Formula  Symmetry  Case  Method  Remark  Surface energy [J m⁻²]
TaMnAl (1 0 0)  #63  -  r2SCAN meta-GGA  -  2.27
NaB₃C₂N₂ (0 1 0)  #6  -  r²SCAN+rVV10  may be polar  0.46
Cd₂HfO₄ (1 0 3)  #91  -  r2SCAN meta-GGA  may be polar  1.25
(SF6)(F2)  C2/c  (001) surface  r2SCAN meta-GGA  -  0.01
Rh₂Pd₆ZnIn₇ (1 1 0)  #123  -  r²SCAN+rVV10  -  1.27
Cu₉Nb₈O₂₄ (1 1 0)  #12  -  r2SCAN meta-GGA  -  0.62
La₂BeAl₂O₇ (3 0 1)  #113  -  r2SCAN meta-GGA  -  1.35
Tb₆FeSb₂ (0001)  #189  -  r2SCAN meta-GGA  -  1.15
ordered Ge₀.₇₅Si₀.₂₅O₂ (1 0 0)  #12  -  r2SCAN meta-GGA  -  1.21
HfV2O7  Pa-3  (100) surface  r2SCAN meta-GGA  -  0.56
RbTh₂P₃ (011̄2)  #164  -  r²SCAN+rVV10  -  0.79
Li6MgTe4  P63mc  (0001) surface  r2SCAN meta-GGA  perhaps lowered by a distortion  0.27
Ca₃BeV₁₂O₃₂ (1 1 1)  #1  -  r2SCAN meta-GGA  -  0.52
ordered In₀.₇₅Al₀.₂₅As (1 0 0)  #215  -  r2SCAN meta-GGA  -  0.80
Li₂WO₄-I (011̄2)  -  -  r2SCAN meta-GGA  -  0.50
La2TbAu2As4  C2/m  (201) surface  DFT-LDA  -  0.68
Ti₃Ta₂Re₄Pd (0 0 1)  #123  -  r2SCAN meta-GGA  -  3.17
Cs₂NaGdHF₅ (0 1 1)  #38  -  r2SCAN meta-GGA  -  0.35
Lu2Zr2O7  C2/m  (111) surface  r2SCAN meta-GGA  -  1.03
CaGdSc₄O₈ (0 1 0)  #31  -  r2SCAN meta-GGA  -  1.14
Ta₃Re₄Al (3 1 4)  #139  -  DFT (PBEsol)  -  3.43
NdMnTi₂O₆ (2 1 0)  #137  -  r2SCAN meta-GGA  -  1.50
Sr₂P₇I (1 1 0)  #198  -  r2SCAN meta-GGA  perhaps lowered by a distortion  0.29
PbBiAlTiO₆ (011̄2)  #160  -  r2SCAN meta-GGA  -  0.84
Zn₂GaF₇ (0 1 0)  #2  -  r2SCAN meta-GGA  -  0.47
PdPtCdBi (1 1 1)  #63  -  r2SCAN meta-GGA  perhaps lowered by a distortion  0.87
BeGa2O4  Pnma  (201) surface  r2SCAN meta-GGA  -  1.62
L21 Fe₂TaGa (1 1 1)  -  NM calculation  r²SCAN+rVV10  may be polar  3.90
Ba₃Pd₂ (0001)  #194  -  DFT (PBEsol)  -  0.27
Ni₇PtGa₁₆S₃₂ (0 0 1)  #8  -  r²SCAN+rVV10  -  0.13
MgPtTe (3 3 1)  #216  -  r2SCAN meta-GGA  -  0.71
Ru₂Si (101̄0)  #189  -  r2SCAN meta-GGA  -  2.52